{"formula": "Fe2SrBa2O6", "sg": "I4/mmm", "xc": "HSE06", "calculated smallest valence-to-conduction band separation at the same k-point [eV]": 3.50}
{"formula": "V4O5(AsO4)2", "sg": "P1", "xc": "r2SCAN shifted to the HSE06 gap", "long-wavelength index of refraction": 2.24, "high-frequency relative permittivity": 5.00, "real refractive index (589 nm)": 2.38, "optical anisotropy Δn in the long-wavelength limit": 0.160, "birefringence at 589 nm": 0.252, "Abbe value": 8.2}